Calculated properties

1. gaseous BaH2, name: barium dihydride: ωB97M-V//ωB97X-D3(BJ) Ba 6s share of the extra electron's orbital in the relaxed anion 48 %, H 1s share of the extra electron's orbital in the relaxed anion 9 %, share of the extra electron's orbital in the relaxed anion that lies outside the free atoms' occupied shells 43 %, root-mean-square radius of the extra electron's orbital in the relaxed anion 3.7 Å
2. gaseous Ba(OH)2, name: dihydroxobarium: ωB97M-V//ωB97X-D3(BJ) Ba 6s share of the extra electron's orbital in the relaxed anion 55 %, share of the extra electron's orbital in the relaxed anion that lies outside the free atoms' occupied shells 43 %, root-mean-square radius of the extra electron's orbital in the relaxed anion 4.4 Å